DFT results

r²SCAN+rVV10 shifted to the HSE06 gap run on AuI3 (space group P-1) finished: refractive index at 589 nm (at 36° from c) = 2.38, refractive index at 589 nm (at 50° from a) = 2.03, refractive index at 589 nm (at 35° from b) = 2.83